Computed values

Re2CoZn in P4mm
functional: PBEsol+SOC
net magnetization: 0.22 μB per atom

tetragonal Pd₅Ni intermetallic in P4/mmm, No. 123
functional: DFT (PBEsol)
net magnetization: 0.36 μB per atom

orthorhombic Co₃Al₂Ge (cobalt aluminum germanide) in Cmmm, No. 65
functional: PBEsol+SOC
net magnetization: 0.22 μB per atom

orthorhombic Mn₂ZnGaGe₂ (manganese zinc gallium germanide) in Cmcm, No. 63
functional: OFR2
net magnetization: 0.67 μB per atom

tetragonal Ti₂Cu₃Ga intermetallic in P4/mmm, No. 123
functional: r2SCAN+SOC
net magnetization: 0.25 μB per atom

cubic CoCu₄In intermetallic in F-43m, No. 216
functional: LDA+SOC
remark: not the ground state
net magnetization: 0.13 μB per atom

tetragonal CoPt₈ intermetallic in I4/mmm, No. 139, (001) plane strained biaxially by -0.75%
functional: r2SCAN+rVV10
net magnetization: 0.45 μB per atom

NiZrO3 in R-3, +0.5% biaxial strain in the (10-10) plane
functional: r2SCAN+rVV10
net magnetization: 0.40 μB per atom

tetragonal SrCr₂C₂ (strontium chromium carbide) in I4/mmm, No. 139, (001) plane strained biaxially by +0.5%
functional: DFT (PBEsol)
net magnetization: 0.00 μB per atom

orthorhombic LaCoSi₂ (lanthanum cobalt silicide) in Cmcm, No. 63
functional: DFT (LDA)
net magnetization: 0.12 μB per atom

tetragonal Ni₅Ag intermetallic in P4/mmm, No. 123
functional: BLYP
net magnetization: 0.48 μB per atom

orthorhombic Tb₂MnCo₃Si₄ (terbium manganese cobalt silicide) in C222, No. 21
functional: DFT (PBEsol)
net magnetization: 1.19 μB per atom

trigonal NbReSeTe₃ in P3m1, No. 156
functional: vdW-DF-C09
remark: doubtful: a missing or small moment may come from starting with too little spin, or none
net magnetization: 0.00 μB per atom

CrSbF6 in R-3
functional: DFT (PBEsol)
net magnetization: 0.38 μB per atom

Ba3CaFe2O9 in P-3m1
functional: DFT (LDA)
net magnetization: 0.00 μB per atom

tetragonal Hf₂FeRh intermetallic in P4/mmm, No. 123
functional: MGGAC
net magnetization: 0.20 μB per atom

monoclinic In₂CrN₃ (indium chromium nitride) in C2/m, No. 12
functional: PBEsol+SOC
net magnetization: 0.00 μB per atom

monoclinic CoGeSTe in Cm, No. 8, keeping the SnGeSTe lattice
functional: optB86b-vdW
net magnetization: 0.21 μB per atom

monoclinic V₂Se₅ (vanadium selenide) in C2/c, No. 15
functional: HSE12s
net magnetization: 0.57 μB per atom

monoclinic MnFeAuC (manganese iron gold carbide) in P2/m, No. 10
functional: rev-vdW-DF2
net magnetization: 1.06 μB per atom

MnPd2In in Fm-3m, -1.5% biaxial strain in the (001) plane
functional: hybrid DFT (HSE06)
net magnetization: 1.16 μB per atom

cubic Mn₂FeIn intermetallic in F-43m, No. 216
functional: DFT (PBEsol)
remark: not the ground state
net magnetization: 1.75 μB per atom

triclinic MnPbF₆ (manganese lead fluoride) in P-1, No. 2, keeping the MnSnF₆ lattice
functional: DFT (r2SCAN)
net magnetization: 0.00 μB per atom

rhombohedral YFeB₂O₆ in R-3, No. 148
functional: LDA+U
remark: not the ground state
net magnetization: 0.50 μB per atom